Within PET-OMAD-S (machine-learned potential), ordered Cd0.5Hg0.5Te0.75S0.25 [P1] is found to have an energy of formation of -0.28 eV/atom. Within PBEsol, Pd3Zn2In [P4/mmm] (-1.2% uniaxial strain parallel to [100]) is found to have a volume of 14.9 Å³/atom.